Computed values

the gas-phase ion-pair formation e⁻ + Ir(C5Me5)(C2H4) → Ir(C5Me5)⁻ + C2H4⁺ + e⁻ was studied in ωB97M-V//ωB97X-D3(BJ) (remark: not checked against measurements), where its 0 K thermochemical threshold energy equals 12.31 eV.

Within r2SCAN, a Zn atom (bonded to 4 O; 3.28 Å from the defect) at interstitial H (charge -1; as H on metal; nearest metals In at 1.8 Å, Ga at 1.9 Å, Zn at 3.3 Å, In at 3.4 Å and In at 3.4 Å) in amorphous In-Ga-Zn oxide (In:Ga:Zn = 2:2:1) (remark: not checked against measurements; a learned potential made the glass; usually not the lowest form at this charge; includes a lasting rearrangement of the glass; without the cell's charged background, about 0.2 eV higher per unit of positive charge; with the core hole its sign may differ) is found to have a Zn 1s binding energy shift in the initial-state approximation, relative to the Zn mean in the pristine film of 0.13 eV and an initial-state Zn 1s core-level shift (CLS) from the same atom's binding energy in the pristine structure of -0.39 eV.

(111) cleavage through a layer of substitutional Fe on Cu sites in Cu (Fm-3m) (Γ_Fe = 4.52 nm⁻² (1 per 4 primitive 2D cells), cell charge q = 0, cleaved between atomic planes spaced by 2.06 Å) was studied in r2SCAN, where its maximum atomic moment m_max at a rigid cleavage opening of 0.25 Å equals 3.00 μB, its maximum atomic moment m_max at a rigid cleavage opening of 0.45 Å equals 3.04 μB, its maximum atomic moment m_max at a rigid cleavage opening of 0.51 Å equals 3.05 μB, its maximum atomic moment m_max at a rigid cleavage opening of 0.65 Å equals 3.06 μB, its maximum atomic moment m_max at a rigid cleavage opening of 0.9 Å equals 3.08 μB and its maximum atomic moment m_max at a rigid cleavage opening of 1.4 Å equals 3.10 μB.

A Ga atom (bonded to 4 O; 3.75 Å from the defect) at an O vacancy (charge +2; the missing O was bonded to 2 In and 1 Ga; nearest metals In at 2.3 Å, Ga at 2.9 Å, In at 3.0 Å, Ga at 3.7 Å and Ga at 3.8 Å) in amorphous InGaZnO4 was studied in LAK on r²SCAN geometries (remark: such values missed their lab check; a learned potential made the glass), where its ⁷¹Ga NMR quadrupolar coupling parameter C_Q equals -15.0 MHz.

Within r2SCAN, an O atom (bonded to 3 Ga; 3.57 Å from the defect) at an O vacancy (charge +2; the missing O was bonded to 3 Ga; nearest metals Ga at 2.3 Å, Ga at 2.4 Å, Ga at 2.7 Å, Ga at 3.0 Å and Ga at 3.3 Å) in glassy Ga2O3 (remark: such values missed their lab check; a learned potential made the glass) is found to have an oxygen-17 quadrupolar coupling C_Q of 6.20 MHz and a η (EFG) of 0.28.

Within RPBE//rev-vdW-DF2, CH3C(CH2)CH3/RuSi(110) (CsCl-type, Ru/Si-terminated) (remark: the same calculation in rev-vdW-DF2 missed its lab check) is found to have an energy of adsorption (negative = exothermic) of 0.25 eV and an E_form using CH4 gas and H2 gas as references of 3.93 eV.

interstitial O in amorphous In-Ga-Zn oxide (In:Ga:Zn = 3:1:2) (charge -1, with O bonded to Zn at 2.01 Å, In at 2.12 Å, In at 2.12 Å, In at 2.13 Å) was studied in r2SCAN (remark: a learned potential made the glass), where its net atomic charge of that O from Bader analysis equals -1.28 e.

Within PBEsol ΔSCF on r²SCAN+rVV10 geometries, a C atom (in CH3Al; bonded to 3 H and Al) of reacted AlHMe2 (split into CH4Al (on O and Ru) and CH3 (on Ru)) on Ru(0001), with a quarter layer of O in hcp hollows (2×2) (coverage 0.99 per nm²) (remark: not checked against measurements; other products may be lower; the hole is probably overscreened in this small cell) is found to have a core-level C 1s binding-energy shift (relative to C bonded to 3 H and Al in gaseous AlHMe2, after adding the adsorbate-free surface's work function) of -0.62 eV.

HCOOH on amorphous SiO2 with 4.1 Si-CH3 groups/nm² (molecular adsorption, coverage 0.69 nm⁻²) was studied in ωB97M-V//r²SCAN+rVV10 (remark: not checked against measurements; one small patch, and a learned potential made the glass; at best metastable, as a reacted form is lower in r2SCAN+rVV10), where its adsorption energy, defined as E(adsorbate/surface) − E(surface) − E(free adsorbate) equals -0.56 eV.

Within r²SCAN-D4/SMD//B3LYP-D4, the aqueous cleavage of the Si-H bond of Si(SiH3)(CH3)(OH)-H (a cluster model of silicon with carbon) by OH⁻ (with 3 extra explicit water molecules and 1 M etchant, via an associative route other than the lowest route identified) (remark: this method missed its lab check) is found to have a Gibbs free energy barrier at 25 °C (largest rise from the reactants or any preceding minimum) of 53.6 kJ mol⁻¹.

A Si dangling bond (backed by three Si, a model of the Pb1 centre) near the interface of SiO2 layer on Si(001) (model no. 3) (1.0 Å into the Si from interface 1, total charge 0, reaction: Si• + H2 → Si-H + H) was studied in r²SCAN + transition-state theory with a kT/h prefactor (remark: one path at one site in one model; the same calculation in HSE06 missed its lab check), where its log10 of the ZPE-corrected forward rate constant in s⁻¹ at 125 °C equals -1.0 and its log10 of the ZPE-corrected forward rate constant in s⁻¹ at 400 °C equals 4.9.

Within rev-vdW-DF2, Co(CO)3 adsorbed on the Co(0001) surface (remark: a ligand is bound by another atom than usual) is found to have a minimum Co-Co bond length between adsorbate and surface of 2.36 Å, a smallest bond length between C of the adsorbate and Co of the surface of 1.83 Å, a longest Co-O bond length in the adsorbate of 2.19 Å, a longest C-O bond length in the adsorbate of 1.24 Å and a cobalt–carbon bond length in the adsorbate of 1.91 Å.

Within optB88-vdW//rev-vdW-DF2, the balanced reaction MoO2I2(g) + 3 H2(g) ⟶ Mo(s) + 2 HI(g) + 2 H2O(g) (remark: this method missed its lab check, putting depositions too far uphill) is found to have a ΔEel for the reaction of 0.91 eV, a ΔG_rxn (200 °C, each gas at 1 bar) of 1.07 eV, a ΔG_rxn (300 °C, each gas at 1 bar) of 1.04 eV and a ΔG_rxn (400 °C, each gas at 1 bar) of 1.01 eV.

wurtzite Al0.75Sc0.25N with Gd on 12.5% of the cation sites (stress-free, one quasi-random Al30Sc12Gd6N48 cell, uniform polarization reversal through the layered hexagonal structure) was studied in r²SCAN+rVV10 (remark: 4f levels left out), where its volume per cation at the transition state equals 23.25 Å³, its axial ratio c/a at the transition state equals 1.269 and its calculated Eg (at the transition state) equals 1.81 eV.

gaseous GeCl2(thf) (name: dichloro(tetrahydrofuran)germanium) was studied in ωB97X-D3(BJ), where its Hirshfeld charge on Ge equals 0.26 e, its Hirshfeld q_min(Cl) equals -0.26 e, its most positive Cl net atomic charge by Hirshfeld partitioning equals -0.24 e and its Hirshfeld charge on the tetrahydrofuran ligand equals 0.24 e.

Within ωB97M-V//ωB97X-D3(BJ), the gas-phase dissociation IrCp(C2H4)⁺ → Ir(C2H4) + Cp⁺ (remark: not checked against measurements) is found to have a 0 K dissociation energy of 5.36 eV.